DFT results

r²SCAN+rVV10 run on cluster of 5 tin atoms on an octahedrally coordinated (1T) SnS₂ monolayer, lowest flat-lying form finished: shortest Sn-Sn distance within the cluster = 2.90 Å, shortest distance to a surface S atom = 2.50 Å, net Bader charge on the cluster = 1.86 e, net Hirshfeld spin moment on the cluster = 0.0 μB, adhesion energy against the free cluster frozen in this shape (positive if bound) = 2.93 eV